DFT (PBEsol) run on RuGaF6 (space group R-3), neutral F vacancy, 32-atom cell, from the pure elements finished: formation enthalpy = 4.46 eV
SG4 run on In₂CuAgSe₄ (space group No. 121), S dopant on a Se site, 1 of 16 replaced (remark: doubtful: it includes the strain energy of another functional's geometry) finished: energy of substitution = -0.08 eV
BEEF-vdW run on AlFeRu₂ (space group No. 123) finished: average DOS within approximately ±0.4 eV of the Fermi level = 0.713 states/eV per atom, spin polarization around the Fermi energy = 1.78 %, largest local spin magnetic moment μ_spin = 2.504 μ_B
PET-OMAD-S (machine-learned potential) run on BaGeTe₃ (space group No. 2) finished: volume per atom = 35.7 Å³/atom